AlCpI2 adsorbed on Al-terminated Ni2Al3(10-11) was studied in optB88-vdW//rev-vdW-DF2 (remark: the same calculation in rev-vdW-DF2 missed its lab check on binding energies; an adsorbate's ring lies on the surface, and has nearly left its metal; some starts fell apart, so it may be short-lived), where its ΔG of adsorption at 200 °C and a pressure of 10 Pa, harmonic adsorbate model equals -1.45 eV, its ΔG of adsorption at 300 °C and a pressure of 10 Pa, harmonic adsorbate model equals -1.14 eV and its ΔG of adsorption at 400 °C and a pressure of 10 Pa, harmonic adsorbate model equals -0.83 eV.

Within HSE06//r²SCAN+rVV10, a single Pt atom adsorbed on the bare (1̄11) surface of monoclinic HfO₂ (remark: the same calculation in r2SCAN+rVV10 missed its lab check on barriers; the adatom is metastable, as it's lower once it enters or rearranges the surface) is found to have a surface migration energy by the hopping mechanism, easiest direction of 0.920 eV.

Cleavage fracture on a (100) plane decorated with Ga_Cu substitutional defects in Cu (space group Fm3̄m) (3.92 Ga atoms/nm² (1 per 4 primitive surface cells), charge-neutral supercell, cleaved between atomic layers 1.79 Å apart) was studied in r²SCAN (remark: not checked against measurements), where its W_sep(with Ga) − W_sep(pure) per Ga atom for rigid cleavage equals -0.42 eV, its theoretical cohesive strength for rigid-block separation equals 21.7 GPa and its relative change in peak traction with respect to the pure crystal equals -8.0 %.

Within r²SCAN+rVV10, the band of the torsion of OH bonded to Si (one mode per cell) at the reacting site after the step O-SiMe3* + SiH(NMe2)3 → O-SiH(NMe2)2* + SiMe3(NMe2) (earlier: SiMe3(NMe2) binds at O-H and loses NMe2 as HNMe2) on α-cristobalite SiO2(101) with 4.9 single silanols per nm² (1.6 nm² cell) (remark: not checked against measurements; the product may have lower forms) is found to have an IR band intensity per simulation cell (electric field along the surface normal) of 1.4 km/mol.

Within RPBE//r²SCAN+rVV10, the etch step F2(g) → F (on a further Si) + F (on the site's neighbour Si), with the surface's P-Si and Si-Si parted (the first reaction of F2 near the Si-Si back bond of (*Si)2(*SiF)SiF; doped with P; P in place of a subsurface Si, two bonds from the site) on F/Si(100)-(2×1) with F-Si-Si-F dimers (in-plane cell area of 1.18 nm²) (remark: not checked against measurements; a state is metallic, and so sensitive to the k-mesh; for very heavy doping, and the dopant's effect is uncertain by about 0.1 eV) is found to have a product energy relative to the separated reactants of -6.24 eV.

Within binary-encounter-Bethe (BEB) theory on G0W0 levels//ωB97X-D3(BJ), gaseous ZrCp2Me (name: bis(cyclopentadienyl)(methyl)zirconium) (remark: not checked against measurements) is found to have an electron-impact ionisation rate coefficient for Maxwellian electrons at kT = 2 eV of 2.6e-15 m³/s, an electron-impact ionisation rate coefficient for Maxwellian electrons at kT = 3 eV of 1.3e-14 m³/s, an electron-impact ionisation rate coefficient for Maxwellian electrons at kT = 5 eV of 6.4e-14 m³/s and an electron-impact ionisation rate coefficient for Maxwellian electrons at kT = 10 eV of 2.7e-13 m³/s.

the reaction HCOOH* → CHOH* + O* on Ru(0001) precovered with 2.0 CH2CHCHCH2 per nm² (1.02 nm² cell) was studied in r²SCAN+rVV10//rev-vdW-DF2 (remark: the same calculation in rev-vdW-DF2 missed its lab check on clean surfaces' barriers; any barrier to entering the layer is left out), where its apparent activation energy relative to the gas-phase reactant equals -0.21 eV.

Within rev-vdW-DF2, an ordered monolayer of the thiol C6H6S (R-SH → RS* + ½ H2, R = phenyl) on bare (001) face of tetragonal W₂N adopting the β-Mo₂N structure (grafting density 3.64 molecules/nm², 2 per simulation cell) (remark: not checked against measurements) is found to have a bare-substrate work function of 4.23 eV.

an intermediate of the gas-phase ligand exchange NiH(tmeda)Cl + BH3 → NiH2(tmeda) + BH2Cl (triplet, with both the old and the new bonds; tmeda: tetramethylethylenediamine) was studied in ωB97M-V//ωB97X-D3(BJ) (remark: not checked against measurements; a ground state's spin is unsure), where its relative enthalpy at 298 K (vs. separated reactants) equals -87.9 kJ mol⁻¹.

Within rev-vdW-DF2, an ordered monolayer of the thiol C11H24OS (R-SH → RS* + ½ H2, R = 11-hydroxyundecyl) on bare Ir(111) (3.93 molecules per nm², 1 per cell) (remark: not checked against measurements; a thicker slab probably binds a little more strongly) is found to have a monolayer formation energy per molecule from the uncoated substrate and the vapor (negative values favorable) of -2.73 eV and a ΔE_rxn per unit area (vs uncoated surface + gas, negative if exothermic) of -10.7 eV/nm².

Within rev-vdW-DF2//r²SCAN+rVV10, the reaction F* + H* → HF(g) (recombinative desorption) at two top atoms that face each other across a trough (Ge-F and Ge-H) on otherwise H-covered Si(110) (1.25 nm² cell) (remark: r2SCAN+rVV10 missed its lab check on barriers) is found to have a reaction barrier of 1.68 eV, a reverse barrier from the adsorbed products of -0.08 eV and an overall energy barrier including desorption (largest rise from any state to a later one) of 1.98 eV.

Within HSE06, a Ga–Si defect pair (Ga_Si–Si_C) in 4H-SiC (4H polytype, charge 0, spin 1/2, on the hexagonal site of Si and the quasi-cubic site of C, about Cs symmetry, nucleus: C with 3 Si at 1.85 to 1.86 Å and 1 Ga at 1.95 Å, 3.28 Å from the atom with the most spin) is found to have a carbon-13 contact hyperfine coupling of 6.12 MHz, a ¹³C anisotropic hyperfine parameter b (A∥ = a + 2b) of 4.63 MHz, a spin density integrated over the atom's Voronoi cell of 0.041 electrons, an atomic s spin population ρs (PAW sphere) of 0.002 electrons and a net p-electron spin within the atom's projector augmented-wave sphere of 0.022 electrons.

an O vacancy near the interface of GeO2 on Ge(111) (3.0 Å into the amorphous GeO2 from interface 1, at a site bonded to 2 Ge) was studied in r²SCAN (remark: one site in one model; not converged with the cell's size; the same calculation in HSE06 missed its lab check), where its effective correlation energy U (negative for negative-U behavior), charge state +1 equals -1.70 eV.

N on O's site next to P on Si's site in HfSiO4 (space group I41/amd) (charge -1, spin 1/2, about C1 symmetry, nucleus: Si with 4 O at 1.61 to 1.63 Å, 3.65 Å from the atom with the most spin) was studied in HSE06 (remark: this charge is never the stable one; the isotropic part lacks core polarization), where its isotropic ²⁹Si hyperfine parameter A_iso equals -0.71 MHz and its silicon-29 dipolar hyperfine coupling constant (A∥ − A_iso)/2 equals -1.00 MHz.

The reaction SiH2(NEt2)2 → SiH2(NEt2)* + NEt2* (dissociative adsorption) on bare α-Al2O3(0001) (simulation cell of area 1.37 nm²) was studied in HSE06-D3(BJ)//r²SCAN+rVV10 (remark: r2SCAN+rVV10 missed its lab check on barriers; the saddle may be that of another motion), where its ΔE‡ relative to the adsorbed reactants equals 1.47 eV, its TS energy relative to isolated reactants equals -2.12 eV and its barrier ΔE‡ to the back reaction equals 0.02 eV.

Within r²SCAN+rVV10, non-polar orthorhombic (Pbcn) Hf0.5Zr0.5O2 with S on 1.56% of the anion sites (fully relaxed, single Hf₁₆Zr₁₆O₆₃S SQS) is found to have a S effective coordination number of 3.8 and an average bond length of S of 2.509 Å.

Within ωB97X-D3(BJ), gaseous NbF5(NCMe)⁺ (doublet, rearranged, cation of: (acetonitrile)pentafluoroniobium) is found to have a shortest Nb–F interatomic distance of 1.791 Å and a r(Nb-N) of 3.300 Å.

the reaction CH3CH(CH3)CH3* → CH3CH(CH2)CH3* + H* on Al/Cu-terminated θ-CuAl2(101) was studied in harmonic transition-state theory on optB88-vdW//rev-vdW-DF2 (remark: the same calculation in rev-vdW-DF2 missed its lab check on barriers), where its log10 kf(200 °C) in s⁻¹ equals -4.4, its log10 kf(300 °C) in s⁻¹ equals -1.5, its log10 kf(400 °C) in s⁻¹ equals 0.5, its log10 of the reverse rate constant in s⁻¹ at 300 °C, per site at unit coverages equals 0.6 and its log10 of the reactive sticking coefficient at 300 °C equals -13.1.

Within PW6B95-D3(BJ)//ωB97X-D3(BJ), the reactant complex of the gas-phase oxidative addition Rh(C2H4)Cp + PH3 → RhH(C2H4)(PH2)Cp (multiplicity = 1) (remark: not checked against measurements) is found to have a relative enthalpy at 298 K (vs. separated reactants) of -158.3 kJ mol⁻¹.

Within r²SCAN+rVV10, a bilayer of H-MoSeTe (Te-Mo-Se from the bottom) on H-MoSeTe (Se-Mo-Te from the bottom) sliding from AbA BcB to AbA CaC stacking (bottom-up stacking notation, uppercase anions) (remark: this method missed its lab check) is found to have a shear domain-wall width w from the Frenkel-Kontorova (FK) model of 4.17 nm.

Within optB88-vdW//rev-vdW-DF2, the bimolecular surface step Co(tmeda)(CH₃)Cl* + H* → Co(tmeda)Cl* + CH₄* on Co(0001) (tmeda: tetramethylethylenediamine) (remark: this method puts whole depositions too far uphill; a pose with a barely broken bond is lower) is found to have a ΔE_rxn (species adsorbed separately) of -0.56 eV.

Within r²SCAN+rVV10, one N2 molecule in amorphous La2Si2O7 (at one cell's lowest site, centred 2.28 Å from the nearest atom of the undisturbed glass, closest contact N to O 2.63 Å, at rest) (remark: a learned potential made the glass; bonds of the glass change) is found to have a QTAIM charge of the molecule of -0.07 e, a bond length of the molecule of 1.113 Å, a max. atomic displ. (host atoms) of 1.34 Å, a glass strain energy of 0.40 eV and a residual strain energy after gas removal of 0.28 eV.

Within HSE06 on r²SCAN geometries, a Ga atom (bonded to 4 O at 1.83 to 1.89 Å) (the 2nd highest in coupling of 3 such) in amorphous Ga-Zn oxide (Ga:Zn = 2:1) (defect-free, quenched sample 7) (remark: such values missed their lab check; a learned potential made the glass) is found to have a ⁷¹Ga quadrupolar coupling constant C_Q of 12.7 MHz.

Hf(C₆H₅O)(OH)(H₂O)₆²⁺ (aq) (dodecahedral, singlet, ligand bound by 1 phenolic O; ligand, in any protonation state: phenolate) was studied in ωB97M-V/SMD//B3LYP-D4 with no outer waters, where its intrinsic atomic orbital partial charge on hafnium equals 1.74 e, its intrinsic atomic orbital charge on the phenolate ligand equals -0.49 e, its ⟨q_IAO⟩ of the H₂O ligands equals 0.20 e, its net IAO charge on coordinated hydroxide equals -0.46 e and its q_IAO(most positive H) equals 0.445 e.

the second transition state in the aqueous oxidation of the Si-H bond of SiH3-H by H2O2 with F⁻ (3 further explicit waters, etchant at 1 mol/L, its parts already together, multistep oxidation; at this point: H-O forms, Si-H breaks, O-O breaks and H transfer) was studied in ωB97M-V/SMD//B3LYP-D4, where its Wiberg index of the scissile Si–H bond to the leaving group equals 0.58, its charge of the central Si in Knizia's intrinsic atomic orbital scheme equals 0.77 e and its IAO charge on the leaving H equals -0.21 e.

Within HSE06, a Ge–C defect pair (Ge_C–Cᵢ) in diamond (C) (charge +1, spin 1/2, about C1 symmetry, nucleus: C with 4 C at 1.50 to 1.56 Å, 2.28 Å from the atom with the most spin) is found to have a carbon-13 contact hyperfine coupling of 33.5 MHz, a ¹³C anisotropic hyperfine parameter b (A∥ = a + 2b) of 5.24 MHz, a spin density integrated over the atom's Voronoi cell of 0.040 electrons, an atomic s spin population ρs (PAW sphere) of 0.005 electrons and a net p-electron spin within the atom's projector augmented-wave sphere of 0.024 electrons.

The etch step (*Ge)2(*GeH)Ge• + COF2(g) → (*Ge)2(*GeH)GeF + COF(g) (the dangling bond taking F from COF2) on H/Ge(100)-(2×1) with H-Ge-Ge-H dimers (in-plane cell area of 1.28 nm²) was studied in HSE06-D3(BJ)//r²SCAN+rVV10 (remark: this method missed its lab check on barriers; semilocal DFT tends to lower or remove radicals' barriers), where its reaction barrier measured from the adsorbed initial state equals 1.48 eV, its TS energy relative to isolated reactants equals 1.25 eV, its reverse barrier from the adsorbed products equals 0.95 eV and its overall energy barrier (largest increase from any state to a subsequent one, including desorption) equals 1.48 eV.

B on Ga's site in alpha-Ga2O3 (space group R-3c) (charge +4, B relaxed off the site) was studied in PBEsol (partly with r²SCAN force constants) + T-matrix (remark: not checked against measurements; the defect's scattering is probably a little low; a charged defect's resonance can depend on the cell's size; rough, as an atom is too loosely held to be harmonic), where its lowest resonance frequency in phonon scattering from the phase shifts, including broad resonances equals 1.5 THz.

Within rev-vdW-DF2, Al(CH3)2Cl adsorbed on Rh(100) (remark: some starts fell apart, so it may be short-lived) is found to have an adsorption-induced change in zero-point energy of 0 eV, a net QTAIM charge on the adsorbate of 0.61 e, a work function shift on adsorption at 1 adsorbate per 1.16 nm² of -0.50 eV and a highest harmonic wavenumber of the adsorbate of 3022 cm-1.

the gas-phase ligand exchange Ru(acac)2(CO)2 + BH3 → RuH(acac)(CO)2 + BH2OC(CH3)(CHC(CH3)(O)) (acac: acetylacetonate) was studied in ωB97X-D3(BJ), where its singlet TS entropy with respect to the isolated reactants (step 2 of 2, 298 K, 1 bar) equals -147.4 J/(mol K) and its zero-point energy contribution to the transition-state enthalpy relative to the separated reactants (singlet pathway, step 2 of 2) equals 10.6 kJ mol⁻¹.

Within r²SCAN, an H atom (of a hydroxyl; nearest O at 0.985 and 1.80 Å; its O has Zn at 1.94 Å (which has 4 O), Zn at 2.07 Å (4 O), In at 2.30 Å (6 O)) at an O vacancy holding two H (charge +2; as one H on metal and a hydroxyl; the missing O was bonded to 2 In and 2 Zn; nearest metals Zn at 1.9 Å, In at 2.2 Å, In at 2.5 Å, Zn at 2.6 Å and Ga at 3.3 Å) in amorphous In-Ga-Zn-O (In:Ga:Zn = 1:1:2) (remark: such values missed their lab check, which had only other elements; a learned potential made the glass) is found to have a quadrupolar coupling C_Q(²H) of 0.237 MHz and an electric-field-gradient (EFG) asymmetry η of 0.05.

Within r²SCAN, an O atom (bonded to 4 In at 2.18 to 2.35 Å) in amorphous indium-gallium oxide (3:1 In:Ga) (defect-free, melt-quenched sample 6) (remark: such values missed their lab check; a learned potential made the glass; the sign means little, as η is near 1) is found to have a NQCC C_Q for ¹⁷O of 2.36 MHz and an electric-field-gradient (EFG) asymmetry η of 0.90.